Simulation summary

Ni$_7$Cu$_2$ [P-31m, No. 162] was studied in GGA-PBEsol, where its elastic constant C13 equals 125.2 GPa, its elastic constant C33 equals 394.9 GPa, its elastic constant C44 equals 77.95 GPa, its largest spin moment on one atom equals 0.563 μB, its Poisson's ratio (Hill average) equals 0.310 and its longitudinal speed of sound in a polycrystal equals 6.017 km/s.